Computed values

ZB GaAs, defect pair of an arsenic antisite on the gallium site and a copper-on-gallium substitution (As_Ga–Cu_Ga), charge 0, atom: As with 4 As at 2.49 to 2.50 Å, part of the defect by r²SCAN -> As Bader charge q (ground state) 0.07 e, change in As Bader charge relative to the perfect crystal 0.74 e